DFT results

O12 P3 Rb1 V2 (C2) by r²SCAN+U → Rb 4p electron count per atom (filled states) 6.0, band center ε_4p − E_VBM of occupied Rb states -8.98 eV, V 3d electron count per atom (filled states) 2.9, band center ε_3d − E_VBM of occupied V states -3.79 eV, P 3p electron count per atom (filled states) 1.0, band center ε_3p − E_VBM of occupied P states -6.13 eV